Simulation summary

crystal	space group	case	functional	remark	result
rutile stannic oxide	-	nitrogen replacing oxygen	HSE06	-	total magnetic moment in charge state 0 1 μ_B; total magnetic moment in charge state -1 0 μ_B
baddeleyite-type hafnia	-	nitrogen at an interstitial site paired with tantalum replacing hafnium	HSE06	Ta_Hf–N_i(-2) can rearrange into a lower defect; Ta_Hf–N_i can rearrange into a lower defect	total magnetic moment in charge state -2 0 μ_B
β-gallium(III) oxide	C2/m, No. 12	nitrogen replacing oxygen paired with beryllium replacing gallium	HSE06	the host may rearrange around Be_Ga–N_O(+3)	total magnetic moment in charge state +3 1 μ_B
corundum (aluminum oxide)	-	hydrogen at an interstitial site paired with silicon replacing aluminum	HSE06	-	total magnetic moment in charge state +2 0 μ_B; total magnetic moment in charge state 0 0 μ_B; total magnetic moment in charge state -1 1 μ_B
diamond cubic silicon	-	substitutional phosphorus dopant paired with a substitutional indium dopant	HSE06	-	total magnetic moment in charge state 0 0 μ_B
α-quartz silicon dioxide	P3221, No. 154	hydrogen at an interstitial site paired with boron replacing silicon	HSE06	-	total magnetic moment in charge state +1 1 μ_B; total magnetic moment in charge state 0 0 μ_B
monoclinic zirconium dioxide	P21/c, No. 14	titanium replacing zirconium	HSE06	-	total magnetic moment in charge state +1 1 μ_B; total magnetic moment in charge state 0 0 μ_B; total magnetic moment in charge state -1 1 μ_B; total magnetic moment in charge state -2 2 μ_B
wurtzite gallium(III) nitride	P63mc, No. 186	boron replacing gallium paired with boron replacing gallium	HSE06	-	total magnetic moment in charge state +1 1 μ_B; total magnetic moment in charge state 0 0 μ_B